Simulation summary

| Formula | Case | Method | Remark | Result |
|---|---|---|---|---|
| amorphous indium-zinc oxide (2:1 In:Zn) | O atom (bonded to 4 In; 3.21 Å from the defect) at an O vacancy holding one H (charge -1; as H on metal; the missing O was bonded to 3 In; nearest metals In at 1.8 Å, In at 2.0 Å, In at 3.0 Å, In at 3.5 Å and Zn at 3.5 Å) | LAK on r2SCAN geometries | such values missed their lab check; a learned potential made the glass; it may ionize in a larger cell; metals trap two of the electrons, and in HSE06 such forms are almost never as stable as charge +1; includes a lasting rearrangement of the glass | C_Q(¹⁷O) 1.16 MHz |
| amorphous In-Ga-Zn-O (In:Ga:Zn = 3:2:1) | O atom (bonded to 2 In and 1 Ga; 3.17 Å from the defect) at interstitial H (charge +1; as a hydroxyl; nearest metals Ga at 2.2 Å, Ga at 2.4 Å, Zn at 2.5 Å, In at 3.0 Å and In at 3.0 Å) | LAK on r2SCAN geometries | such values missed their lab check; a learned potential made the glass | C_Q(¹⁷O) 3.52 MHz |
| amorphous In-Ga-Zn oxide (In:Ga:Zn = 2:1:3) | O atom (bonded to 2 In and 2 Zn; 3.04 Å from the defect) at an O vacancy (charge +2; the missing O was bonded to 2 In and 1 Zn; nearest metals In at 2.3 Å, In at 2.5 Å, Zn at 2.8 Å, Ga at 2.9 Å and Ga at 3.0 Å) | LAK on r2SCAN geometries | such values missed their lab check; a learned potential made the glass | C_Q(¹⁷O) 3.62 MHz |
| InGaZnO₄ in a low-density amorphous state at 5.24 g/cm³ | O atom (bonded to 1 In and 2 Ga; 3.69 Å from the defect) at an O vacancy (charge +2; the missing O was bonded to 1 In and 2 Ga; nearest metals Ga at 2.0 Å, In at 2.6 Å, Zn at 2.8 Å, Ga at 2.8 Å and Ga at 3.2 Å) | HSE06 on r2SCAN geometries | such values missed their lab check; a learned potential made the glass; includes a lasting rearrangement of the glass | C_Q(¹⁷O) 5.46 MHz |
| amorphous In-Ga-Zn-O (In:Ga:Zn = 2:3:1) | O atom (bonded to 2 In and 1 Ga; to 2 In and 2 Ga without the defect; 3.92 Å from the defect) at interstitial H (charge -1; as a hydroxyl; nearest metals Ga at 2.4 Å, Ga at 2.5 Å, In at 2.6 Å, Ga at 2.7 Å and In at 2.9 Å) | r2SCAN meta-GGA | such values missed their lab check; a learned potential made the glass; it may ionize in a larger cell; metals trap two of the electrons, and in HSE06 such forms are almost never as stable as charge +1 | C_Q(¹⁷O) 3.59 MHz; EFG tensor asymmetry 0.45 |
| amorphous indium-zinc oxide (1:2 In:Zn) | O atom (bonded to 3 In and 1 Zn; 3.57 Å from the defect) at interstitial H (charge +1; as a hydroxyl; nearest metals Zn at 2.3 Å, Zn at 2.5 Å, In at 2.7 Å, In at 2.7 Å and In at 2.7 Å) | HSE06 on r2SCAN geometries | such values missed their lab check; a learned potential made the glass; the sign means little, as η is near 1 | C_Q(¹⁷O) -1.84 MHz |
| amorphous gallium-zinc oxide (1:5 Ga:Zn) | O atom (bonded to 1 Ga and 3 Zn at 1.88 to 2.12 Å), quenched structure 5, no defects | r2SCAN with semicore states | such values missed their lab check; a learned potential made the glass | C_Q(¹⁷O) 1.78 MHz |
| amorphous gallium-zinc oxide (5:1 Ga:Zn) | O atom (bonded to 3 Ga; 2.58 Å from the defect) at interstitial H (charge -1; as a hydroxyl; nearest metals Ga at 2.4 Å, Ga at 2.5 Å, Ga at 2.9 Å, Ga at 3.0 Å and Ga at 3.2 Å) | HSE06 on r2SCAN geometries | such values missed their lab check; a learned potential made the glass; metals trap two of the electrons; includes a lasting rearrangement of the glass | C_Q(¹⁷O) 3.39 MHz |
| amorphous In-Ga oxide (In:Ga = 3:1) | O atom (bonded to 4 In; 2.70 Å from the defect) at interstitial H (charge +1; as a hydroxyl; nearest metals In at 2.5 Å, In at 2.7 Å, In at 2.9 Å, In at 3.0 Å and In at 3.1 Å) | HSE06 on r2SCAN geometries | such values missed their lab check; a learned potential made the glass | C_Q(¹⁷O) 1.27 MHz |
| amorphous gallium-zinc oxide (2:1 Ga:Zn) | O atom (bonded to 2 Ga and 1 Zn; 3.32 Å from the defect) at an O vacancy (charge +2; the missing O was bonded to 2 Ga and 2 Zn; nearest metals Ga at 2.1 Å, Ga at 2.3 Å, Zn at 2.4 Å, Zn at 2.7 Å and Ga at 3.6 Å) | HSE06 on r2SCAN geometries | such values missed their lab check; a learned potential made the glass | C_Q(¹⁷O) 4.47 MHz |
| amorphous Ga-Zn oxide (Ga:Zn = 1:1) | O atom (bonded to 1 Ga and 2 Zn; 3.13 Å from the defect) at interstitial H (charge -1; as a hydroxyl; nearest metals Ga at 2.3 Å, Zn at 2.4 Å, Zn at 2.6 Å, Zn at 2.7 Å and Zn at 2.9 Å) | r2SCAN meta-GGA | such values missed their lab check; a learned potential made the glass; metals trap two of the electrons | C_Q(¹⁷O) 5.40 MHz; EFG tensor asymmetry 0.52 |
| amorphous gallium-zinc oxide (1:2 Ga:Zn) | O atom (bonded to 2 Ga and 1 Zn; 3.29 Å from the defect) at an O vacancy (charge 0; the missing O was bonded to 1 Ga and 3 Zn; nearest metals Zn at 1.4 Å, Ga at 1.7 Å, Zn at 2.5 Å, Zn at 2.7 Å and Zn at 2.8 Å) | HSE06 on r2SCAN geometries | such values missed their lab check; a learned potential made the glass | C_Q(¹⁷O) 4.65 MHz |